First-principles data

At the RPBE on rescaled r2SCAN geometries level, (111) cleavage through a layer of substitutional Si on Ir sites in Ir (space group Fm-3m) (3.91 Si per nm² or 1 per 4 primitive cells of the plane, neutral cell, cut between atomic planes 2.22 Å apart) (remark: not checked against measurements) shows a change in rigid work of separation per Si atom relative to the pure crystal of -0.44 eV, a maximum traction under rigid separation (estimated at the r2SCAN peak-traction opening) of 34.3 GPa and a relative change in peak traction compared with the pure crystal, estimated at the r2SCAN peak opening of -8.0 %.